Task: estimate the DFT-r2SCAN result for Ru hopping between interstitial positions in anatase (titanium dioxide) (path: the lowest for long-range travel, charge +4) (remark: a rival form or path lies close; the supercell may bias an open shell's anisotropy; not checked against measurements).
Answer: migration energy Em at ΔV/V0 = -1.5% (hydrostatic) 1.450 eV, migration energy Em at ΔV/V0 = +1.5% (hydrostatic) 1.481 eV, migration energy at +2% biaxial strain in the (001) plane 1.691 eV, lowest migration barrier over all orientations with uniaxial stress along [100] giving -1% strain 1.379 eV and lowest migration barrier over all orientations with uniaxial stress along [100] giving +1% strain 1.511 eV

Q: What does DFT-r2SCAN give for W hopping between interstitial positions in α-beryllium oxide (path: the lowest for long-range travel within one plane, charge +2) (remark: a rival form or path lies close; the supercell may bias an open shell's anisotropy; not checked against measurements)?
A: The migration energy Em at ΔV/V0 = -1.5% (hydrostatic) is 1.631 eV, the migration energy Em at ΔV/V0 = +1.5% (hydrostatic) is 1.516 eV, the migration energy at -2% biaxial strain in the (001) plane is 1.326 eV and the lowest migration barrier over all orientations with uniaxial stress along [100] giving -1% strain is 1.532 eV.